TlSbO₃ (R-3) / HSE06 hybrid DFT / computed band gap E_g: 3.53 eV
Mo₆Cs₁₀N₁₅ (R-3c) / HSE06 hybrid DFT / computed band gap E_g: 0.00 eV
Hf₁₆TmBa₁₅O₄₈ (Cm) / r2SCAN0 (remark: 4f levels left out) / computed band gap E_g: 0.00 eV
Pd₇Ba₂ (R-3m) / r2SCAN meta-GGA / computed band gap E_g: 0.00 eV
Nb₄La₆Sr₅O₂₄ (I4₁/a) / HSE06 hybrid DFT / computed band gap E_g: 4.68 eV
Pr2Ti2O5S2 (I4/mmm) / HSE06 hybrid DFT (remark: 4f levels left out) / computed band gap E_g: 2.05 eV
TmGaS3 (P21/m) / HSE06+D3 (remark: 4f levels left out) / computed band gap E_g: 2.84 eV
Sc₄Ge₃ (I-43d) / r2SCAN meta-GGA / computed band gap E_g: 0.00 eV
BeCr2O4 (Pnma) / HSE06 hybrid DFT / computed band gap E_g: 4.58 eV
Ti₅Zn₄SiO₁₆ (Cm) / r2SCANh / computed band gap E_g: 3.41 eV
RuMgLaBaO₆ (R3) / r2SCAN meta-GGA / computed band gap E_g: 1.18 eV
Ag₂NO₃I (P2₁2₁2₁) / HSE06 hybrid DFT / computed band gap E_g: 2.81 eV
AlCd₂AgSe₄ (I-42m) / r2SCAN+rVV10 / computed band gap E_g: 1.29 eV
rubidium hexahydroxostannate (R-3) / HSE06 hybrid DFT / computed band gap E_g: 5.70 eV
Ba₇Sr₈LuO₃₂ (P1) / r2SCAN0 / computed band gap E_g: 4.44 eV
SnGa₄Sb₂Se (I-4) / HSE06 hybrid DFT / computed band gap E_g: 0.44 eV
alpha-W₂La₂O₉ / DD-r2SCANH with spin-orbit coupling / computed band gap E_g: 5.27 eV
ZnMg₂S₃ (Cmc2₁) / evGW0 / computed band gap E_g: 5.20 eV
CeRu4P12 (Im-3) / HSE06 hybrid DFT / computed band gap E_g: 0.33 eV; vs experimental value: band gap 0.09 eV (filled skutterudite, resistivity)
Zr₄GaCa₂₃O₃₂ (Cm) / r2SCAN0 / computed band gap E_g: 2.78 eV
MgAg₂SiSe₃S (Cm) / HSE06 hybrid DFT / computed band gap E_g: 1.91 eV
IrNiMg (Imma) / r2SCAN meta-GGA / computed band gap E_g: 0.00 eV
La₂Si₃O₉ (P6₃/m) / r2SCAN+rVV10 / computed band gap E_g: 4.81 eV
Rb₂PdBr₆O₁₈ (R-3) / HSE06 hybrid DFT / computed band gap E_g: 3.42 eV